cubic gallium monoarsenide (GaAs) (F-43m), Ga vacancy at the As-type core of a perfect 60-degree dislocation, Burgers vector 1/2⟨110⟩, line along ⟨110⟩, glide plane (111), core structure: glide set, with a 5/7 ring and a single period, one defect per 16.0 Å of line by r2SCAN meta-GGA (remark: this method missed its lab check in Si; includes the potential of a charged line, which depends on the cell) → segregation energy from the bulk (charge state -2) to the dislocation core (charge state +1), Fermi level at mid-gap, sign chosen so that positive means attraction 1.84 eV, binding energy to the dislocation in charge state +1 (positive = attractive) 2.60 eV, binding energy to the dislocation in charge state -1 (positive = attractive) 2.04 eV
SiC (P63mc), interstitial F at the Si core of the basal 30° Shockley partial, 4H polytype, Burgers vector 1/3⟨1-100⟩, line along ⟨11-20⟩, glide plane (0001), core structure: glide set, with its core atoms paired along the line, one defect per 12.3 Å of line by r2SCAN meta-GGA (remark: this method missed its lab check in Si) → segregation energy from the bulk (charge state -1) to the dislocation core (charge state +1), Fermi level at mid-gap, sign chosen so that positive means attraction 2.05 eV, binding energy to the dislocation in charge state +1 (positive = attractive) 3.62 eV
Mo (Im-3m), interstitial He at the ⟨100⟩ edge dislocation, Burgers vector ⟨100⟩, line along ⟨011⟩, glide plane (011), one defect per 8.9 Å of line by r²SCAN on PBEsol geometries (remark: this method missed its lab check in other metals) → binding energy to the dislocation (positive = attractive) 3.11 eV
cubic indium monophosphide (InP) (F-43m), In-site Mn at the 30° P-core Shockley partial, Burgers vector 1/6⟨112⟩, line along ⟨110⟩, glide plane (111), core structure: glide set, with its core atoms paired along the line, one defect per 16.7 Å of line by HSE06 on r²SCAN geometries (remark: the same calculation in r2SCAN missed its lab check in Si; includes the potential of a charged line, which depends on the cell) → E$_b$ to the dislocation (E$_b$ > 0 attractive), E$_F$ − E$_{VBM}$ = 0.55 eV 0.38 eV, E$_b$ to the dislocation (E$_b$ > 0 attractive), E$_F$ − E$_{VBM}$ = 1.29 eV 0.38 eV
GaP (F-43m), interstitial Ni at the P core of the 90° Shockley partial, Burgers vector 1/6⟨112⟩, line along ⟨110⟩, glide plane (111), core structure: glide set, with the double-period reconstruction, one defect per 15.4 Å of line by r2SCAN meta-GGA (remark: this method missed its lab check in Si; includes the potential of a charged line, which depends on the cell) → segregation energy from the bulk (charge state 0) to the dislocation core (charge state -2), Fermi level at mid-gap, sign chosen so that positive means attraction 1.45 eV
hexagonal aluminium nitride (AlN) (P6$_3$mc), Sc replacing Al at a screw-type threading dislocation with a c-type Burgers vector, [0001] Burgers vector, [0001] line, energetically preferred core among those found, defect–defect distance along the line 10.0 Å by HSE06 on r²SCAN geometries (remark: the same calculation in r2SCAN missed its lab check in Si) → E$_b$ to the dislocation (E$_b$ > 0 attractive), E$_F$ − E$_{VBM}$ = 1.8 eV 2.48 eV, E$_b$ to the dislocation (E$_b$ > 0 attractive), E$_F$ − E$_{VBM}$ = 3.94 eV 2.88 eV
AlAs (F-43m), Fe on Al's site at the As core of the 90° Shockley partial, Burgers vector 1/6⟨112⟩, line along ⟨110⟩, glide plane (111), core structure: glide set, with the double-period reconstruction, one defect per 16.1 Å of line by r2SCAN meta-GGA (remark: this method missed its lab check in Si; includes the potential of a charged line, which depends on the cell) → E$_b$ to the dislocation (E$_b$ > 0 attractive), E$_F$ − E$_{VBM}$ = 0.78 eV 0.70 eV, E$_b$ to the dislocation (E$_b$ > 0 attractive), E$_F$ − E$_{VBM}$ = 1.18 eV 0.90 eV
cubic zinc monosulfide (ZnS) (F-43m), Zn-site Cu at the 30° S-core Shockley partial, Burgers vector 1/6⟨112⟩, line along ⟨110⟩, glide plane (111), core structure: glide set, unreconstructed, one defect per 15.2 Å of line by r2SCAN meta-GGA (remark: this method missed its lab check in Si; includes the potential of a charged line, which depends on the cell) → binding energy to the dislocation in charge state +1 (positive = attractive) 1.52 eV, binding energy to the dislocation in charge state -1 (positive = attractive) -0.30 eV